hexagonal GeMg₂Rh (space group P6₃/mmc); r2SCAN meta-GGA; maximum ρλ over the transport axes 115 ×10⁻¹⁶ Ω m²
monoclinic BiP₂Te₃Y₆ (space group C2/m); r²SCAN+rVV10; maximum ρλ over the transport axes 67.5 ×10⁻¹⁶ Ω m²
La2Cu15Al2 (space group R-3m); r2SCAN meta-GGA; maximum ρλ over the transport axes 16.4 ×10⁻¹⁶ Ω m²
monoclinic Pt₄Rh₂V (space group C2/m); r2SCAN meta-GGA; maximum ρλ over the transport axes 12.0 ×10⁻¹⁶ Ω m²; transport spin polarization 3 %
orthorhombic AuLa₂Rh (space group Amm2); r2SCAN meta-GGA; maximum ρλ over the transport axes 21.8 ×10⁻¹⁶ Ω m²
monoclinic Ca₂P₂Rh₃ (space group C2/m); r2SCAN meta-GGA; maximum ρλ over the transport axes 45.8 ×10⁻¹⁶ Ω m²
Pr2Pt3Si5 (space group Ibam); r2SCAN meta-GGA; maximum ρλ over the transport axes 50.7 ×10⁻¹⁶ Ω m²
tetragonal Ir₄Nb₄Ru₅ (space group I4/m); r2SCAN meta-GGA; maximum ρλ over the transport axes 22.1 ×10⁻¹⁶ Ω m²
tetragonal CoFe₂InN (space group P4/mmm); r2SCAN meta-GGA; maximum ρλ over the transport axes 27.9 ×10⁻¹⁶ Ω m²; transport spin polarization 35 %
orthorhombic B₄CrV₃ (space group Pmm2); r2SCAN meta-GGA; maximum ρλ over the transport axes 16.1 ×10⁻¹⁶ Ω m²
tetragonal In₆Pt₄Y (space group I-42m); r2SCAN meta-GGA; maximum ρλ over the transport axes 46.1 ×10⁻¹⁶ Ω m²
orthorhombic B₄Ba₂Ir₃Rh₂ (space group Fmmm); r2SCAN meta-GGA; maximum ρλ over the transport axes 30.5 ×10⁻¹⁶ Ω m²